DFT results

rev-vdW-DF2 with HSE06 band edges gives Pb on Ge's site in alpha-GeTe (R3m) (with the pure elements as reservoirs) (remark: not checked against measurements) a formation energy ΔE$_{f}$ with the Fermi level at the center of the bandgap of -0.15 eV and a lowest-formation-energy charge state at midgap of 0.00 e.
PBE0-D3(BJ)//ωB97X-D3(BJ) predicts that gaseous ZrCpF3 (name: (cyclopentadienyl)trifluorozirconium) (remark: not checked against measurements) has a vertical IE of 9.78 eV, an adiabatic ionization potential of 9.20 eV, an AEA of 0.18 eV and a vertical photodetachment energy of the anion of 1.11 eV.
r²SCAN+rVV10 predicts that the etch step (*O)2SiF2 + HF(g) → (*O)SiF3 + *OH (HF breaking the Si-O back bond) on F-terminated α-quartz SiO$_{2}$(0001) (9.7 F/nm²) (lateral cell size: 1.44 nm²) (remark: this method missed its lab check on barriers) has an E(TS) − E(adsorbed reactants) of 1.15 eV, an E(TS) − E(separated reactants) of 0.83 eV and a reverse barrier height of 0.94 eV.
r²SCAN with semicore states gives an O atom (bonded to 2 In, 1 Ga and 1 Zn at 2.00 to 2.18 Å) in amorphous 2:1:2 indium-gallium-zinc oxide (no defects, quench #4) (remark: such values missed their lab check; a learned potential made the glass) a ¹⁷O NMR quadrupolar coupling parameter C_Q of 2.79 MHz.
r2SCAN meta-GGA predicts that an extra Ru atom in borosilicate glass with four B to 15 Si (charge 0, mean over cells) (remark: the glass is a bond-switching model) has a Ru Bader charge, transition-state configuration of migration of 0.15 e, a M$_{tot}$ (migration transition state) of 2 Bohr magnetons, a d$_{NN}$(Ru) at the migration transition state of 2.28 Å and a strain energy of the amorphous host at the migration saddle point of 1.13 eV.
r²SCAN+rVV10 predicts that hydroxylated m-HfO$_{2}$(-111) (2.3 nm⁻² terminal OH, 2.3 nm⁻² bridging OH) with 1.5 nm⁻² adsorbed HCl (in-plane supercell area: 1.31 nm2) has a mean net atomic charge (Bader) of added H with 1 O neighbors of 0.64 e and a mean bonded H-O interatomic distance, added H attached to 1 O of 0.997 Å.
r²SCAN+rVV10 gives atomic O adsorbed on amorphous Si3N4 with 4.3 F and 4.3 NH per nm² (θ = 0.86 nm⁻²) (remark: not checked against measurements; one small patch, and a learned potential made the glass; the surface is metastable, as it has a lower form; a bond of the surface opens) an adsorption energy, defined as E(adsorbate/surface) − E(surface) − E(free adsorbate) of -5.60 eV and an adsorption energy using one-half the total energy of free O$_{2}$ as the zero of -2.76 eV.
rev-vdW-DF2 predicts that the reaction acac* + CH3OH* → Hacac* + CH3O* on Mo(111) (Hacac: acetylacetone (enol), acac: acetylacetonate) (remark: the saddle has no imaginary mode on a rigid slab) has a d(O–H) at the transition state for the bond being cleaved of 1.35 Å, a forming O-H bond distance at the TS of 1.11 Å, a net Bader charge on the adsorbate in the activated complex of -1.75 e and a ZPVE correction to the forward barrier height of -0.07 eV.
rev-vdW-DF2 gives Ru(EtCp)2 adsorbed on Ru(0001) precovered with 7.5 O per nm² (periodic surface cell of 1.59 square nanometres) a smallest bond length between C of the adsorbate and Ru of the surface of 2.35 Å, a longest intra-adsorbate C-C bond length of 1.53 Å, a longest Ru-C bond length in the adsorbate of 2.23 Å and a r(C–H) within the adsorbate of 1.14 Å.
harmonic transition-state theory on r²SCAN+rVV10//rev-vdW-DF2 predicts that AlH$_{2}$Br(ads) → AlHBr(ads) + H(ads) on the W(110) surface (remark: the same calculation in rev-vdW-DF2 missed its lab check on barriers) has a log10 of the rate constant of the forward reaction in s⁻¹ at 200 °C of 13.0, a log10 of the rate constant of the forward reaction in s⁻¹ at 300 °C of 13.0, a log10 of the rate constant of the forward reaction in s⁻¹ at 400 °C of 13.0, a log10(k$_{rev}$/s⁻¹) at 300 °C, per site at unit coverages of 10.8 and a log10 of the reactive uptake coefficient per gas-surface collision at T = 300 °C of 0.0.
detailed balance with unit sticking on rev-vdW-DF2 gives atomic Cl adsorbate/CoAl(110) (mixed Al/Co termination) (remark: this method missed its lab check on binding energies) a log10 k$_{des}$(200 °C) in s⁻¹ of -25.8, a log10 k$_{des}$(300 °C) in s⁻¹ of -18.7 and a log10 k$_{des}$(400 °C) in s⁻¹ of -13.8.
PBE0-D3(BJ) gives the gas-phase reaction [InCl2(OMe)]2 → 2 InCl2(OMe) (remark: not checked against measurements) a ΔH$_{diss}$(298 K) of 225.9 kJ mol⁻¹ and a reaction entropy at 298 K and 1 bar of 208 J/(mol K).